AgHgAsS3 (Cc), +1% biaxial strain in the (001) plane | PBE | longest distance from As to its first shell of neighbours: 2.336 Å | strain normal to the (001) plane: -0.869 %
Tl3SbTe3 (No. 160) | PBEsol (remark: without LO-TO splitting) | highest zone-center phonon frequency: 154 cm⁻¹
KLiMnO2 (No. 12) | PBE+U | net magnetic moment: 0.00 μB per atom
Al3As2PO12 (C2), +1.6% uniaxial strain along [001] | PBE | volume: 14.4 Å³ per atom